DFT results

With r2SCAN meta-GGA, we obtain for MgZn2S3 (Imm2) a Mg a-axis RMS displacement at 298 K of 0.107 Å, an RMS atomic displacement (Mg, b axis, 298 K) of 0.106 Å, a Mg c-axis RMS displacement at 298 K of 0.107 Å, a Zn a-axis RMS displacement at 298 K of 0.107 Å, an RMS atomic displacement (Zn, b axis, 298 K) of 0.105 Å and a Zn c-axis RMS displacement at 298 K of 0.107 Å.
With r2SCAN meta-GGA, we obtain for dolomite calcium magnesium dicarbonate (R-3) an O c-axis RMS displacement at 298 K of 0.111 Å and a root mean square atomic displacement (O, ⊥ c, 298 K) of 0.089 Å.
With r2SCAN meta-GGA, we obtain for Y2O2(CN2) (yttrium oxide carbodiimide) (P-3m1) an Y c-axis RMS displacement at 298 K of 0.069 Å, a root mean square atomic displacement (Y, ⊥ c, 298 K) of 0.070 Å, a C c-axis RMS displacement at 298 K of 0.073 Å, a root mean square atomic displacement (C, ⊥ c, 298 K) of 0.089 Å, an O c-axis RMS displacement at 298 K of 0.080 Å and a root mean square atomic displacement (O, ⊥ c, 298 K) of 0.079 Å.
Calculations on ordered W0.5Mo0.5TeSe (P3m1) with r2SCAN+rVV10 yield a Se c-axis RMS displacement at 298 K of 0.073 Å and a root mean square atomic displacement (Se, ⊥ c, 298 K) of 0.079 Å.
With r2SCAN meta-GGA, we obtain for AgCuS (copper silver sulfide) (Pnma) an Ag a-axis RMS displacement at 298 K of 0.145 Å, an RMS atomic displacement (Ag, b axis, 298 K) of 0.197 Å, an Ag c-axis RMS displacement at 298 K of 0.226 Å, a Cu a-axis RMS displacement at 298 K of 0.158 Å, an RMS atomic displacement (Cu, b axis, 298 K) of 0.125 Å and a Cu c-axis RMS displacement at 298 K of 0.152 Å.
With r2SCAN+rVV10, we obtain for Sr2CuO2I2 (I4/mmm) an I c-axis RMS displacement at 298 K of 0.118 Å and a root mean square atomic displacement (I, ⊥ c, 298 K) of 0.103 Å.
Calculations on NiTiTeO6 (P-31c) with r2SCAN+U yield an O c-axis RMS displacement at 298 K of 0.075 Å and a root mean square atomic displacement (O, ⊥ c, 298 K) of 0.072 Å.
Calculations on BiScTeO6 (P-31c) with r2SCAN meta-GGA yield an O c-axis RMS displacement at 298 K of 0.092 Å and a root mean square atomic displacement (O, ⊥ c, 298 K) of 0.085 Å.
With r2SCAN meta-GGA, we obtain for kukharenkoite-(La) (Ba2La(CO3)3F) a F a-axis RMS displacement at 298 K of 0.115 Å, an RMS atomic displacement (F, b axis, 298 K) of 0.130 Å and a F c-axis RMS displacement at 298 K of 0.103 Å.
Calculations on K3VS4 (tripotassium tetrathiovanadate) (Pnma) with r2SCAN+rVV10 yield a S a-axis RMS displacement at 298 K of 0.138 Å, an RMS atomic displacement (S, b axis, 298 K) of 0.161 Å and a S c-axis RMS displacement at 298 K of 0.149 Å.
Calculations on AlGeSe (R-3m) with r2SCAN+rVV10 yield an Al c-axis RMS displacement at 298 K of 0.114 Å, a root mean square atomic displacement (Al, ⊥ c, 298 K) of 0.106 Å, a Ge c-axis RMS displacement at 298 K of 0.108 Å, a root mean square atomic displacement (Ge, ⊥ c, 298 K) of 0.108 Å, a Se c-axis RMS displacement at 298 K of 0.122 Å and a root mean square atomic displacement (Se, ⊥ c, 298 K) of 0.099 Å.
Calculations on YPdIn (P-62m) with r2SCAN meta-GGA yield an Y c-axis RMS displacement at 298 K of 0.087 Å, a root mean square atomic displacement (Y, ⊥ c, 298 K) of 0.096 Å, a Pd c-axis RMS displacement at 298 K of 0.101 Å, a root mean square atomic displacement (Pd, ⊥ c, 298 K) of 0.094 Å, an In c-axis RMS displacement at 298 K of 0.102 Å and a root mean square atomic displacement (In, ⊥ c, 298 K) of 0.090 Å.